First-principles data

formula	symmetry	method	remark	net magnetic moment μ [μB per atom]
lithium thallium lanthanum oxide (Li₂TlLaO₄)	#121	DFT (r2SCAN)	-	0.00
strontium gold phosphide (Sr₂AuP₂)	#194	DFT (PBE)	-	0.00
intermetallic Rh₂NbGa	#225	DFT (PBE)	-	0.00
LaBe2H7	P1	DFT (r2SCAN)	-	0.00
intermetallic ZrCo₃	#115	DFT (PBE)	-	0.73
Na₂C₃O₇	#5	hybrid DFT (HSE06)	-	0.00
scandium titanium antimonide (Sc₃Ti₂Sb₃)	#193	DFT (PBEsol)	-	0.00
SrAu2	Fd-3m	DFT (r2SCAN)	-	0.00
cubic perovskite rubidium cadmium fluoride	-	DFT (r2SCAN)	-	0.00
potassium vanadium chloride (KVCl₃)	#62	r2SCAN+U	-	0.00
intermetallic MnNiIr₂	#187	DFT (r2SCAN)	-	0.00
LaCrO3	R-3c	DFT (r2SCAN)	-	0.00
Ba₂LaCu₂AuO₇	#47	DFT (r2SCAN)	-	0.00
hafnium iron arsenide (HfFeAs)	#62	DFT (r2SCAN)	-	0.00
Cr₃O₂(BO₃)₂	#2	DFT (PBE)	-	0.00
CsO3	P21/m	DFT (r2SCAN)	-	0.00
strontium bismuth cobalt oxide (SrBiCo₂O₆)	#5	DFT (r2SCAN)	-	0.00
EuGaBS4	Ama2	DFT (r2SCAN)	the magnetic order is undecided	1.00
cubic barium zirconate	#221	PBE0	-	0.00
ordered V₃Ga₀.₅Al₀.₅	#200	DFT (PBE)	-	0.20
thallium nickel palladium fluoride (Tl₂NiPdF₆)	#225	DFT (PBE)	-	0.00
intermetallic LiMnBi	#129	DFT (PBE)	-	0.00
mercury tungsten sulfide (Hg₂WS₂)	#156	r2SCAN+rVV10	-	0.00
K₂NbCl₆ (potassium hexachloroniobate(IV))	#128	r2SCAN+rVV10	the magnetic order is undecided	0.11